First-principles data

| Formula | System | Theory | Remark | Isotropic H-1 hyperfine coupling of the atom with the most spin (charge state 0) [MHz] |
|---|---|---|---|---|
| interstitial hydrogen near the interface between amorphous Al2O3 and monolayer MoS2 | z = 2.4 Å into a-Al2O3 (z = 0 at interface 1), nearest bonded atoms 1 O at q = +1 and 1 H at q = -1 | HSE06+D3(BJ) | one site in one model; this method missed its lab check | 1422.8 |